Simulation summary

Within rev-vdW-DF2//r2SCAN+rVV10, the reaction F(g) → F(surface) on initially bare Mo(110), after adsorbing 14.3 F per nm² (0.84 nm² cell) (remark: r2SCAN+rVV10 missed its lab check) is found to have a mean ΔE_rxn from zero up to this coverage of -5.13 eV.